Simulation summary

Compound & Space group & Case & Functional & Remark & Result \\
\hline
BAs & F-43m & in biaxial tension in (100), equal strains in the plane, free along its normal & DFT (PBEsol) & - & mean in-plane true stress (at 12% biaxial strain) 23.5 GPa; mean in-plane true stress (at 14% biaxial strain) 25.3 GPa; mean in-plane true stress (at 16% biaxial strain) 26.7 GPa; mean in-plane true stress (at 18% biaxial strain) 27.7 GPa; mean in-plane true stress (at 20% biaxial strain) 28.3 GPa; mean in-plane true stress (at 22% biaxial strain) 28.5 GPa \\
acetic acid adsorbed on α-cristobalite SiO2(101) with 4.9 Cl per nm² & - & molecularly adsorbed at 0.61 per nm² & r2SCAN+rVV10 & - & deformation energy of the surface 0.06 eV; deformation energy of the adsorbate 0.01 eV; interaction energy of the deformed adsorbate and surface -0.53 eV; nonlocal dispersion term of the adsorption energy -0.24 eV \\
wurtzite zinc oxide & P6$_{3}$mc, No. 186 & $\mathrm{Si_{Zn}}$–$\mathrm{Mg_{Zn}}$ center, q = +2, point group Cs & r2SCAN meta-GGA & further local modes may be missing & mean distance from Si to 4 O neighbours (for the defect's Si) 1.663 Å; mean distance from Mg to 3 O neighbours (for the defect's Mg) 1.947 Å; net spin moment 0 μB \\
Cu (copper) & Fm-3m, No. 225 & ordered substitutional alloy with Ti occupying 1/16 of the Cu sites, charge-neutral Cu$_{15}$Ti supercell (Im-3m) under uniaxial tensile stress along [110] & r2SCAN meta-GGA & - & distance between the Cu-Cu neighbours that the load stretches most (at 10% tensile strain) 2.830 Å \\
interstitial hydrogen near the interface between Si$_{3}$N$_{4}$ and Si(111) & - & z = 5.4 Å into a-Si$_{3}$N$_{4}$ (z = 0 at interface 1), nearest bonded atoms 1 N at q = +1 and 1 Si at q = -1 & HSE06 hybrid DFT & one site in one model; shallow levels aren't counted; its depth differs with its charge & stable charge with the Fermi level at the VBM of Si 1 e; stable charge with the Fermi level at the CBM of Si -1 e \\
Mo(acac)3 adsorbed on Mo(110) precovered with 4.6 CH3 per nm² & - & 1.75 nm² cell, acac: acetylacetonate & rev-vdW-DF2 & this method missed its lab check on clean surfaces & adsorption energy (negative if bound) -3.38 eV; change in adsorption energy from the clean surface (positive if weaker) 3.45 eV \\
bare β-Si3N4(0001) & - & band of the rock of CH3 bonded to two Si (mixed with the umbrella of CH3 bonded to two Si; one mode per cell) at the reacting site after the step SiMe3(NMe2) → SiMe3* + NMe2*, 1.5 nm² cell & rev-vdW-DF2 & not checked against measurements; the product may have lower forms & infrared intensity (per cell, field normal to the surface) 0.1 km/mol \\
HfZrO4 & Pc & Al on Zr's site next to Ta on Hf's site, polar orthorhombic phase, Hf and Zr in alternate (001) planes, charge +1, spin 1/2, about C1 symmetry, nucleus: Ta with 7 O at 1.93 to 2.22 Å, part of the defect, 3.25 Å from the atom with the most spin & DD-PBE0 on HSE06 geometries & transition-metal guests' couplings missed their lab check; a lower, rearranged state exists; the PAW potential made test molecules' isotropic parts too large; the isotropic part lacks core polarization & isotropic ¹⁸¹Ta hyperfine coupling a -4.15 MHz \\
F migration (outward) at TaSi$_{2}$(10-12) (Si termination) & - & adsorbed fluorine at 9.8 atoms per nm² (10 per cell), only the most loosely bound atom below the surface, moving from its most favorable site between 2.15 and 4.3 Å deep to the most favorable one at most 2.15 Å deep & r2SCAN+rVV10 on rescaled rev-vdW-DF2 geometries & not checked against measurements; the layer reconstructs the surface, and other reconstructions may be lower; metastable, as a structure with a displaced host atom lies lower; the saddle leads to a state with a displaced host atom; not the effective barrier, as the route passes a lower minimum that would trap the atom & energy of the saddle point relative to the starting site (without zero-point energy) 1.02 eV \\
monoclinic hafnium oxide & P2$_{1}$/c, No. 14 & $\mathrm{Lu_{Hf}}$–$\mathrm{F_{O}}$ center, charge -1, spin 1/2, on the O site with 3 Hf at a mean 2.08 Å, about C1 symmetry, nucleus: Hf with 6 O at 2.07 to 2.28 Å and 1 F at 2.16 Å, with the most spin & HSE06 hybrid DFT & - & net spin on the atom (in its Voronoi cell) 0.284 electrons; net s spin on the atom (in its PAW sphere) 0.002 electrons; net p spin on the atom (in its PAW sphere) 0.003 electrons; net d spin on the atom (in its PAW sphere) 0.248 electrons \\
gaseous SnF3(NH2) & - & name: amidotrifluorotin & binary-encounter-Bethe (BEB) theory on G0W0 levels//ωB97X-D3(BJ) & this method missed its lab check & peak total electron-impact ionization cross section 8.97 Å² \\
amorphous In-Ga-Zn oxide (In:Ga:Zn = 3:1:1) & - & O atom (bonded to 2 In and 1 Ga; 3.24 Å from the defect) at an O vacancy (charge 0; the missing O was bonded to 4 In; nearest metals In at 1.8 Å, In at 2.1 Å, In at 2.4 Å, In at 2.6 Å and In at 3.8 Å) & HSE06 on r2SCAN geometries & such values missed their lab check; a learned potential made the glass & quadrupole coupling C_Q of ¹⁷O 4.69 MHz \\